Task: estimate the r2SCAN result for a neutral vacant gallium site (Va_Ga) (4-fold site) in rhombohedral Ga5Ba6O (R-3c, #167) (24-atom cell, from the pure elements).
Answer: energy of formation 1.94 eV

Task: estimate the PET-OMAD-S+D3(BJ) (machine-learned potential) result for a neutral S vacancy (site 4 of 4) in Sn4S6SeTe (Cm) (24-atom cell, from the pure elements).
Answer: energy of formation 1.92 eV